DFT results

Compound & System & Method & Remark & Hf-177 isotropic HFCC [MHz] & Axial part (A∥ − A$_{iso}$)/2 of the ¹⁷⁷Hf hyperfine tensor [MHz] \\
\hline
monoclinic hafnium oxide & $\mathrm{Zr_{Hf}}$-$\mathrm{H_{i}}$ complex, charge 0, spin 1/2, about C1 symmetry, nucleus: Hf with 7 O at 2.05 to 2.25 Å, 3.34 Å from the atom with the most spin & PBEsol on HSE06 geometries & hardly checked against measurements for such a metal; this charge is never the stable one; the isotropic part lacks core polarization & 13.8 & -0.85 \\